{"compound": "Bi2Nb13Cs", "space_group": "P4/nmm, tetragonal", "system": "NM calculation", "method": "r²SCAN+rVV10", "density [g/cm³]": 7.65, "cohesive energy [eV/atom]": 5.91, "states at Fermi level [per eV per atom]": 1.037}
{"compound": "NiAs-type magnesium selenide", "space_group": "P63/mmc, hexagonal", "method": "HSE06 with spin-orbit coupling", "computed band gap [eV]": 3.22, "observed": "MgSe (zincblende, F-43m): band gap = 4.0 eV"}
{"compound": "Al3SbTe3", "space_group": "Pna21, orthorhombic", "method": "derived from HSE06, and from the study of doping limits (r²SCAN+rVV10, against HSE06's band edges)", "span between the two doping limits [eV]": 1.20}
{"compound": "Th2CaN3F", "space_group": "Cmcm, orthorhombic", "method": "r²SCAN+rVV10", "density [g/cm³]": 7.86, "energy above competing phases [meV/atom]": 214, "cohesive energy [eV/atom]": 6.45}